| Crystal | System | Functional | Remark | Passivation reaction energy (negative if exothermic) exchanging atoms with N2 molecules and H2 molecules (Fermi level at mid-gap of amorphous InGaZnO4) [eV] | Passivation reaction energy (negative if exothermic) from NH3, releasing H2 (Fermi level at mid-gap of amorphous InGaZnO4) [eV] |
|---|---|---|---|---|---|
| O vacancy with an extra NH near the interface between amorphous InGaZnO4 and its amorphous SiO2 overlayer (structural model 2) | distance from interface 1 into the amorphous InGaZnO4: 6.6 Å | DFT-HSE06 | one site in one model; a nearby site is lower; a lower state of another sort isn't counted; a lower structure may be missing; the passivant doesn't stay bonded at the defect; not checked against measurements | -0.34 | 0.78 |